Computed values

Calculations on HgCd3TeSe3 in R3m, rhombohedral with HSE06 hybrid DFT yield a formation energy of -0.60 eV per atom.

With WC, we obtain for CdTiVO4 in Cm, monoclinic (remark: doubtful: it includes the strain energy of another functional's geometry) a formation energy of -2.31 eV per atom.

Calculations on YHfPt6 in Amm2 with BEEF-vdW (remark: doubtful: it includes the strain energy of another functional's geometry) yield a formation energy of -1.03 eV per atom.

With r2SCAN meta-GGA, we obtain for CoW in Pm-3m, cubic (remark: not the ground state; doubtful) a formation energy of 0.24 eV per atom.